Computed values

We ran HSE06 on r2SCAN geometries on an H atom (neighbours Ga at 1.58 Å (which has 3 O); nearest O at 2.70 and 2.77 Å; H at 2.23 Å) at an O vacancy holding two H (charge 0; as two H on metals; the missing O was bonded to 2 In and 1 Ga; nearest metals Ga at 1.8 Å, In at 2.3 Å, In at 2.4 Å, Ga at 3.2 Å and Ga at 3.4 Å) in a-InGaZnO4 at a low density of 5.24 g/cm³ (remark: such values missed their lab check, which had only other elements; a learned potential made the glass) and found that its quadrupole coupling C_Q of ²H is 0.077 MHz and its field-gradient asymmetry η is 0.05.